Simulation summary

the study of doping limits (r²SCAN, against HSE06's band edges) run on BaSr₂Mg₂Cu₂As₂P₂ (P3̄) finished: p-type doping limit above the VBM = -0.79 eV, EC − EF at the n-type doping limit = 0.55 eV
the study of doping limits (r²SCAN, against HSE06's band edges) run on tetragonal As₂O₅ finished: p-type doping limit above the VBM = 1.42 eV, EC − EF at the n-type doping limit = -1.18 eV
the study of doping limits (r²SCAN, against HSE06's band edges) run on LiMgInTe3 (P1) finished: p-type doping limit above the VBM = 0.85 eV, EC − EF at the n-type doping limit = 0.93 eV, min(n-type doping limit below CBM, p-type doping limit above VBM) = 0.85 eV
the study of doping limits (r²SCAN+rVV10, against HSE06's band edges) run on GaSiS (R3̄m) finished: p-type doping limit above the VBM = -0.43 eV, EC − EF at the n-type doping limit = -0.08 eV
the study of doping limits (r²SCAN+rVV10, against HSE06's band edges) run on Ge2TeSe (R3m) finished: p-type doping limit above the VBM = -0.95 eV, EC − EF at the n-type doping limit = 0.22 eV
the study of doping limits (r²SCAN, against HSE06's band edges) run on FeSi-type RuSi (P2₁3) finished: p-type doping limit above the VBM = -1.12 eV, EC − EF at the n-type doping limit = -0.31 eV
the study of doping limits (r²SCAN, against HSE06's band edges) run on CuPS (Pbcn) finished: p-type doping limit above the VBM = -1.10 eV, EC − EF at the n-type doping limit = 0.73 eV
the study of doping limits (r²SCAN, against HSE06's band edges) run on MgSi₂B₁₂ (Pbam) finished: p-type doping limit above the VBM = 0.75 eV, EC − EF at the n-type doping limit = 1.15 eV, min(n-type doping limit below CBM, p-type doping limit above VBM) = 0.75 eV
the study of doping limits (r²SCAN+rVV10, against HSE06's band edges) run on cadmium scandium sulfide (CdSc₂S₄) (Fd3̄m) finished: p-type doping limit above the VBM = 0.15 eV, EC − EF at the n-type doping limit = -0.60 eV, max(n-type doping limit below CBM, p-type doping limit above VBM) = 0.15 eV
the study of doping limits (r²SCAN, against HSE06's band edges) run on KCuSc2S4 (Cmcm) finished: p-type doping limit above the VBM = -0.25 eV, EC − EF at the n-type doping limit = 0.28 eV
the study of doping limits (r²SCAN, against HSE06's band edges) run on ordered LiSrSb₀.₇₅As₀.₂₅ (Pm) finished: p-type doping limit above the VBM = -0.82 eV, EC − EF at the n-type doping limit = -0.21 eV
the study of doping limits (r²SCAN, against HSE06's band edges) run on Zn2PtO4 (P21/m) finished: p-type doping limit above the VBM = 1.03 eV, EC − EF at the n-type doping limit = 1.31 eV, min(n-type doping limit below CBM, p-type doping limit above VBM) = 1.03 eV
the study of doping limits (r²SCAN+rVV10, against HSE06's band edges) run on Li2MgSnSe4 (P21) finished: p-type doping limit above the VBM = 1.01 eV, EC − EF at the n-type doping limit = 1.04 eV, min(n-type doping limit below CBM, p-type doping limit above VBM) = 1.01 eV
the study of doping limits (r²SCAN+rVV10, against HSE06's band edges) run on Lu2Te3 (R-3m) finished: p-type doping limit above the VBM = 0.21 eV, EC − EF at the n-type doping limit = -0.27 eV
the study of doping limits (r²SCAN+rVV10, against HSE06's band edges) run on B4AsP3 (Pmn21) finished: p-type doping limit above the VBM = -1.23 eV, EC − EF at the n-type doping limit = -0.30 eV
the study of doping limits (r²SCAN, against HSE06's band edges) run on wurtzite MgTe finished: p-type doping limit above the VBM = 0.14 eV, EC − EF at the n-type doping limit = -0.04 eV